Formula & Space group & System & Theory & Magnetic moment of Pt (in the lowest state) [μB] & Relaxation volume (in the lowest state) [Å³] & Shortest Pt-Si distance (in the lowest state) [Å] & Shortest Pt-Ru distance (in the lowest state) [Å] \\
\hline
ruthenium monosilicide (RuSi) & Pm$\bar{3}$m & Pt$_{i}$ migration & DFT (r2SCAN) & 0 & 29.6 & 2.57 & 2.64 \\